Simulation summary

Crystal	Case	Method	Remark	Most stable defect charge state with the Fermi energy at the valence-band maximum of Al₀.₂₅Ga₀.₇₅N [e]	Thermodynamically stable charge state at EF = E_CBM in Al₀.₂₅Ga₀.₇₅N [e]
interstitial O near SiO₂-covered polar faces of Al₀.₂₅Ga₀.₇₅N	5.1 Å into the Al0.25Ga0.75N from interface 2, the N face, (000-1), of Al0.25Ga0.75N against SiO2, bonded to 2 Al + 2 Ga at charge +2, bonded to 3 Al at charge -2	r2SCAN	one site in one model; shallow levels aren't counted; includes a wider rearrangement of the stack; the defect moves or rebonds away from this site	2	-2